{"compound": "As2 Co1 Mn1", "space_group": "Pmn2_1", "system": "at 16 GPa", "method": "PBEsol", "net magnetic moment [μB per atom]": 0.20}
{"compound": "F5 Fe1 Sc1", "space_group": "Cmcm", "method": "PBE+U", "net magnetic moment [μB per atom]": 0.00}
{"compound": "Al1 Fe1 La2 O6", "space_group": "R-3", "method": "PBEsol", "remark": "doubtful: the run may have ended in a false, metastable or unconverged electronic or spin state", "net magnetic moment [μB per atom]": 0.22}
{"compound": "NaCrO2", "space_group": "C2/m", "system": "on the lattice of CuCrO2", "method": "rev-vdW-DF2", "net magnetic moment [μB per atom]": 0.00}
{"compound": "Ag1 O10 V4", "space_group": "Cm", "method": "PBE+U", "net magnetic moment [μB per atom]": 0.07}
{"compound": "CrTaSe4", "system": "sheet, -0.8% uniaxial strain along a shortest lattice vector", "method": "optB88-vdW", "net magnetic moment [μB per atom]": 0.43}
{"compound": "Mn1 Mo1", "space_group": "Cmmm", "system": "-0.5% uniaxial strain along [100]", "method": "PBEsol", "net magnetic moment [μB per atom]": 0.66}
{"compound": "Hf1 Mo1 Se4", "space_group": "P-4m2", "method": "TPSS", "net magnetic moment [μB per atom]": 0.33}
{"compound": "orthorhombic chromium orthovanadate", "space_group": "Cmcm", "system": "-1.5% uniaxial strain along [001]", "method": "HSE06", "net magnetic moment [μB per atom]": 0.50}
{"compound": "Ca1 Mn2 O4", "space_group": "C2/c", "method": "revTPSS", "net magnetic moment [μB per atom]": 0.00}
{"compound": "Y6Ni2Ga", "space_group": "Immm", "method": "PBE", "net magnetic moment [μB per atom]": 0.00}
{"compound": "ordered NiHf0.5Ti0.5O3", "space_group": "R3", "system": "+1.6% biaxial strain in the (0001) plane", "method": "PBEsol", "net magnetic moment [μB per atom]": 0.40}
{"compound": "Co1 Ni1 Si2", "space_group": "Pmm2", "method": "WC", "net magnetic moment [μB per atom]": 0.07}
{"compound": "K2 Ni1 O2", "space_group": "I4/mmm", "system": "-3% biaxial strain in the (001) plane", "method": "HSE06", "net magnetic moment [μB per atom]": 0.40}
{"compound": "Co1 Cs1 Cu1 F5", "space_group": "C2/c", "method": "r²SCAN", "net magnetic moment [μB per atom]": 0.00}
{"compound": "BaEuSi4", "space_group": "P-3m1", "method": "PBE", "net magnetic moment [μB per atom]": 1.15}
{"compound": "Gd1 Pt1 Sb1", "space_group": "F-43m", "method": "r²SCAN", "net magnetic moment [μB per atom]": 2.33}
{"compound": "Cd1 Cu2 O4 Sn1", "space_group": "P-3m1", "system": "-0.75% biaxial strain in the (0001) plane", "method": "PBEsol", "net magnetic moment [μB per atom]": 0.07}
{"compound": "Cu1 O2 Zn1", "space_group": "R-3m", "system": "at 12 GPa", "method": "HSE06", "net magnetic moment [μB per atom]": 0.25}
{"compound": "Fe5 O8 Zn1", "space_group": "F-43m", "method": "vdW-DF-C09", "net magnetic moment [μB per atom]": 0.97, "measured": "Zn0.5Fe2.5O4 (alloy, spinel, Fd-3m): saturation moment per atom 0.829 μB"}
{"compound": "Ca1 Cs1 Mn1 O3", "space_group": "Cmce", "method": "PBE+U", "net magnetic moment [μB per atom]": 0.67}
{"compound": "lanthanum titanium trioxide (LaTiO3)", "space_group": "P3m1", "method": "revPBE", "net magnetic moment [μB per atom]": 0.20, "measured": "LaTiO3 (phase not stated): saturation moment per atom 0.0014 μB (4.2 K, weak ferromagnet)"}
{"compound": "S3 Se1 V1 W1", "space_group": "P3m1", "method": "PBE+D3(BJ)", "net magnetic moment [μB per atom]": 0.13}
{"compound": "cubic perovskite thallium manganese fluoride", "method": "PBEsol", "remark": "not the ground state", "net magnetic moment [μB per atom]": 1.00}
{"compound": "O'3-NaNiO2", "space_group": "C2/m", "method": "r²SCAN", "remark": "not the ground state", "net magnetic moment [μB per atom]": 0.00}
{"compound": "Al2 Co2 Cu3", "space_group": "R3m", "system": "+1% biaxial strain in the (0001) plane", "method": "PBE", "net magnetic moment [μB per atom]": 0.39}
{"compound": "Al1 Ba4 Fe1 Nb2 O12", "space_group": "Amm2", "system": "+1.5% uniaxial strain along [010]", "method": "HSE06", "net magnetic moment [μB per atom]": 0.25}
{"compound": "Fe1 Li1 Mn1 O4", "space_group": "Imma", "method": "PBEsol", "net magnetic moment [μB per atom]": 0.83}
{"compound": "Ag1 Al4 Mn2 Ni1", "space_group": "Pmmm", "method": "PBE", "net magnetic moment [μB per atom]": 0.50}
{"compound": "Fe1 Mn1 Ni6", "space_group": "P4/mmm", "method": "PBEsol", "net magnetic moment [μB per atom]": 1.24}
{"compound": "Co1 Na2 O8 Se2", "space_group": "C2/c", "method": "PBE+U", "net magnetic moment [μB per atom]": 0.00}
{"compound": "ordered Na0.5Li0.5Mn2S4", "space_group": "F-43m", "system": "at 10 GPa", "method": "PBEsol", "net magnetic moment [μB per atom]": 0.71}